Simulation summary

Calculations on Mg_S in free-standing monolayer 2H-MoS2 with r²SCAN+rVV10 yield a most stable charge with Fermi level in mid gap of 0.00 e.

With HSE06, we obtain for P on N's site beside a vacancy of N in free-standing monolayer h-BN a most stable charge with Fermi level in mid gap of 0.00 e, a highest stable charge of 1 e and a lowest stable charge of -1 e.

Calculations on Sc_Se in free-standing monolayer 2H-WSe2 with dielectric-dependent range-separated hybrid r²SCAN yield a most stable charge with Fermi level in mid gap of 0.00 e, a highest stable charge of 1 e and a lowest stable charge of -1 e.

With r²SCAN+rVV10, we obtain for B interstitial inside the layer of free-standing monolayer 1T-SnS2 (remark: a further charge may be stable) a most stable charge with Fermi level in mid gap of 1 e.

Calculations on O on Se's site beside O on Se's site in the same plane in free-standing monolayer 2H-MoSe2 with r²SCAN+rVV10 yield a most stable charge with Fermi level in mid gap of 0.00 e.

Calculations on Al substituting for P in free-standing puckered monolayer black phosphorus with dielectric-dependent range-separated hybrid r²SCAN yield a most stable charge with Fermi level in mid gap of 0.00 e, a highest stable charge of 0.00 e and a lowest stable charge of -1 e.

Calculations on phosphorus occupying one nitrogen site in a single layer of β-ZrNCl in vacuum with rev-vdW-DF2 (remark: a further charge may be stable) yield a most stable charge with Fermi level in mid gap of 0.00 e.

Calculations on Ti on Mo's site in free-standing monolayer MoSSe (Janus 2H) with r²SCAN+rVV10 yield a most stable charge with Fermi level in mid gap of -1 e.

Calculations on an adatom of Ag on free-standing monolayer 1T-HfS2 with HSE06 yield a most stable charge with Fermi level in mid gap of 1 e, a highest stable charge of 1 e and a lowest stable charge of 0.00 e.

With dielectric-dependent range-separated hybrid r²SCAN, we obtain for F_ads on the Se surface of free-standing monolayer 2H-WSSe (Janus) a most stable charge with Fermi level in mid gap of -1 e, a highest stable charge of 1 e and a lowest stable charge of -1 e.

With dielectric-dependent range-separated hybrid r²SCAN, we obtain for Al-for-Sn substitution in a freestanding monolayer of SnO a most stable charge with Fermi level in mid gap of 1 e, a highest stable charge of 1 e and a lowest stable charge of -1 e.

Calculations on vanadium on W's site in free-standing monolayer WSi2N4 with HSE06 yield a most stable charge with Fermi level in mid gap of -1 e, a highest stable charge of 0.00 e and a lowest stable charge of -1 e.